Computed values

Within LAK on r2SCAN geometries, a Zn atom (neighbours O at 1.94, 1.99, 2.02 and 2.07 Å; H at 1.67 Å; nearest metal Ga at 2.91 Å; 1.67 Å from the defect) at interstitial H (charge 0; as H on metal; nearest metals Zn at 1.7 Å, Zn at 1.7 Å, Ga at 3.0 Å, Zn at 3.3 Å and In at 3.4 Å) in InGaZnO₄ (amorphous, low density, 5.53 g/cm³) (remark: a learned potential made the glass; the structure isn't a minimum in HSE06; the isotropic part lacks core polarization; this form is never the stable one in HSE06) is found to have an isotropic ⁶⁷Zn hyperfine coupling of -7.4 MHz, a principal ⁶⁷Zn hyperfine value (smallest in size) of -15.6 MHz, a principal ⁶⁷Zn hyperfine value (middle in size) of 16.0 MHz and a principal ⁶⁷Zn hyperfine value (largest in size) of -22.7 MHz. The reaction O-H* + Si(NCO)4 → O-Si(NCO)3* + HNCO on a-SiO₂ with an OH site density of 4.1 sites/nm² (1.45 nm² cell, gas at 10 Pa) was studied in transition-state theory on rev-vdW-DF2//r2SCAN+rVV10 (remark: not checked against measurements; one patch of a glass that a learned potential made; the slab has a lower form), where its Arrhenius activation energy of desorption of the gaseous product (250 °C) equals 0.42 eV and its log10 of the rate constant of desorption of the gaseous product in s⁻¹ (250 °C) equals 12.7. Within HSE06-D3(BJ)//r2SCAN+rVV10, the reaction Hf* + F* + Hacac(g) → Hf(acac)* + HF(g) at a top Hf atom (originally bonded to 5 F and 1 O) on amorphous HfO2 with 6.7 F per nm² (1.19 nm² cell) (remark: not checked against measurements; a state may be metastable; one patch of a glass that a learned potential made; the surface is metastable, as it has a lower form) is found to have a reaction energy of the ligand's uptake of -0.48 eV.